Computed values

r2SCAN+D3(BJ) run on ordered MoS0.75Te1.25 [Pm, #6] finished: formation energy = -0.47 eV per atom
LDA run on In2GaSb3 [Imm2] (remark: doubtful: it includes the strain energy of another functional's geometry) finished: formation energy = -0.07 eV per atom
PBE run on Ti2V8MnBi5 [I422, #97] finished: formation energy = 0.28 eV per atom
r²SCAN run on ordered PbS0.75Se0.25 [R-3m, #166] (remark: doubtful: it includes the strain energy of another functional's geometry) finished: formation energy = -0.68 eV per atom
r²SCAN run on rutile TiO2 [P42/mnm, #136] (remark: doubtful: it includes the strain energy of another functional's geometry) finished: formation energy = -3.33 eV per atom; vs measured: formation enthalpy = -944 kJ/mol (rutile, 298 K)
MS2 run on SnZr2MoS8 [P3m1, #156] (remark: doubtful: it includes the strain energy of another functional's geometry) finished: formation energy = -1.06 eV per atom
PBEsol run on Ba2ZrSnO6 [P4/mmm, #123] finished: formation energy = -2.90 eV per atom
PBEsol run on SrScGa8 [C2/m, #12] finished: formation energy = -0.33 eV per atom
SevenNet-0 (machine-learned potential) run on Cu2TiSnO6 [R3] finished: formation energy = -1.53 eV per atom
rev-vdW-DF2 run on MoCrO6 [Amm2, #38] finished: formation energy = -1.86 eV per atom
PBE run on SnPb2SeTe2 [Imm2] finished: formation energy = -0.41 eV per atom
SevenNet-l3i5 (machine-learned potential) run on ordered CuIn0.5Al0.5Se2 [I-4, #82] finished: formation energy = -0.54 eV per atom
PBE+D3(BJ) run on ordered Mg0.375Zn0.625O [P3m1, #156], P3m1 ordered phase, 38% dissimilar pairs (remark: doubtful: it includes the strain energy of another functional's geometry) finished: formation energy = -1.93 eV per atom
r²SCAN run on Cu2ZnSiO4 [P-3m1, #164] (remark: doubtful: it includes the strain energy of another functional's geometry) finished: formation energy = -1.09 eV per atom
r2SCAN+D3(BJ) run on NaCl-type LaTe (remark: doubtful: it includes the strain energy of another functional's geometry) finished: formation energy = -1.85 eV per atom; vs measured: formation enthalpy = -279.2 kJ/mol (298 K, Knudsen effusion mass spectrometry)
LDA run on ordered Zr0.5Hf0.5O2 [Pmmn, #59] finished: formation energy = -3.93 eV per atom
PET-OMat-S (machine-learned potential) run on ordered In0.5Ga0.5Sb0.5As0.5 [R3m, #160] finished: formation energy = -0.20 eV per atom
rev-vdW-DF2 run on SbBN2 [C2/m, #12] finished: formation energy = -0.15 eV per atom
PBE run on K2Hg3Ge2S8 [C2, #5] finished: formation energy = -0.53 eV per atom
PBE+U run on Mg2FeV2O8 [Cmce, #64] finished: formation energy = -2.53 eV per atom
r²SCAN run on ordered Hf0.5Ti0.5NbO4 [C222, #21] (remark: doubtful: it includes the strain energy of another functional's geometry) finished: formation energy = -3.10 eV per atom
PBE run on ordered Mg0.6Zn0.4O [R-3m, #166] (remark: doubtful: it includes the strain energy of another functional's geometry) finished: formation energy = -2.33 eV per atom
r²SCAN run on Ba3ZrTi2S9 [P4mm] finished: formation energy = -1.97 eV per atom
PBE run on SnSi4CGe4 [R3m] (remark: doubtful: it includes the strain energy of another functional's geometry) finished: formation energy = 0.36 eV per atom
PBE run on LiFeP [P4/nmm, #129] finished: formation energy = -0.67 eV per atom
SevenNet-0 (machine-learned potential) run on Sc2InAl3Cd3O12 [Cm, #8] finished: formation energy = -2.36 eV per atom
r2SCAN+SOC run on HfAg3 [P63/mmc, #194] (remark: doubtful: it includes the strain energy of another functional's geometry) finished: formation energy = 0.19 eV per atom
PBEsol run on Pb4SnS5 [I4/mmm, #139] finished: formation energy = -0.53 eV per atom
SCAN run on Sb2GaP3 [P3m1, #156] (remark: doubtful: it includes the strain energy of another functional's geometry) finished: formation energy = 0.12 eV per atom
LDA run on IrCuGa6 [P-6m2, #187] (remark: doubtful: it includes the strain energy of another functional's geometry) finished: formation energy = -0.09 eV per atom
PBEsol run on CoRh2 [Fm-3m, #225] finished: formation energy = 0.52 eV per atom
PW91 run on InAgSi2O6 [I-42m, #121] (remark: doubtful: it includes the strain energy of another functional's geometry) finished: formation energy = -1.63 eV per atom